Computed values

r2SCAN run on Ag2F6Se (P4_2/mnm) finished: shortest Se–F distance = 1.94 Å, shortest Ag–F distance = 2.40 Å
r2SCAN run on Co7Ni (Fm-3m) finished: minimum Co–Co interatomic distance = 2.48 Å, shortest Co–Ni distance = 2.48 Å
r2SCAN+U run on FeO11V3Zn2 (P-1) finished: shortest V–O distance = 1.63 Å, shortest Fe–O distance = 1.90 Å, shortest Zn–O distance = 1.96 Å
r2SCAN run on Ca5Cd3 (P4/mmm) finished: shortest Ca–Cd distance = 3.27 Å
r2SCAN+rVV10 run on lead hexachloroplatinate (PbPtCl6) (R-3m) finished: shortest Pt–Cl distance = 2.32 Å, shortest Pb–Cl distance = 2.98 Å
r2SCAN+rVV10 run on PdSnI4 (C2/c) finished: shortest Pd–I distance = 2.63 Å, shortest Sn–I distance = 3.05 Å
r2SCAN+U+rVV10 run on CaCl6CrTl (P-31c) finished: shortest Cr–Cl distance = 2.37 Å, shortest Ca–Cl distance = 2.72 Å, shortest Tl–Cl distance = 3.13 Å
r2SCAN+U+rVV10 run on Br6Cl2Fe2Sn (P-3) finished: shortest Fe–Cl distance = 2.14 Å, shortest Fe–Br distance = 2.39 Å, shortest Sn–Br distance = 2.95 Å